DFT results

* orthorhombic Ag$_5$PtSr$_6$ (Cmmm): r2SCAN plasma frequency 4.75 eV, rms Fermi velocity 5.84 ×10⁵ m/s, resistivity times mean free path 13.7 ×10⁻¹⁶ Ω m², lowest plasma frequency 4.61 eV, highest plasma frequency 4.96 eV, resistivity times mean free path along best axis 12.4 ×10⁻¹⁶ Ω m²
* monoclinic Ga$_3$NiCa$_2$ (Cm): r2SCAN elastic constant (C11) 80.0 GPa, elastic constant (C12) 41.2 GPa, elastic constant (C13) 36.7 GPa, elastic constant (C22) 131 GPa, elastic constant (C23) 42.2 GPa, elastic constant (C33) 101 GPa
* monoclinic C$_{12}$H$_{12}$Cl$_2$CuN$_8$O$_8$ (C2/m): r2SCAN+rVV10 site moments (Cu) 0.67 μB
* trigonal Ga$_3$Ag$_2$ (P-3m1): r2SCAN mean Bader basin volume (Ag) 19.4 Å³, mean Bader basin volume (Ga) 18.3 Å³
* tetragonal NpCe$_4$S$_{10}$ (I4/m): HSE06 calculated least direct gap 1.73 eV
* BaAu6Sn4 (P-6): r2SCAN reflectance (450 nm) 59 %, reflectance (550 nm) 66 %, reflectance (633 nm) 67 %, reflectance (650 nm) 68 %
* AgMnPO4 (P-1): r2SCAN+U bulk over shear modulus 3.11, longitudinal sound speed 5.01 km/s, transverse sound speed 2.37 km/s, mean sound speed 2.67 km/s, Debye temperature 344 K, minimum lattice thermal conductivity 1.0 W/(m K)
* HfFePtAl (F-43m): r2SCAN nearest neighbours (Fe–Al) 2.71 Å, nearest neighbours (Hf–Fe) 2.71 Å, nearest neighbours (Hf–Pt) 2.71 Å
* Cu5NiS4 (Pmmn): r2SCAN mean Bader charge (Cu) 0.56 e, mean Bader charge (Ni) 0.66 e, mean Bader charge (S) -0.86 e
* orthorhombic Ni$_5$Co (Amm2): r2SCAN elastic constant (C44) 87.2 GPa, elastic constant (C55) 73.5 GPa, elastic constant (C66) 59.8 GPa
* rhombohedral Y$_8$C$_3$OS$_4$ (R-3m): r2SCAN elastic constant (C11) 215 GPa, elastic constant (C12) 60.9 GPa, elastic constant (C13) 64.4 GPa, elastic constant (C33) 209 GPa, elastic constant (C44) 90.0 GPa, elastic constant (C14) -14.5 GPa
* BaLaMg2 (P4/mmm): r2SCAN resistivity times mean free path along worst axis 29.0 ×10⁻¹⁶ Ω m², spin polarisation of current -14 %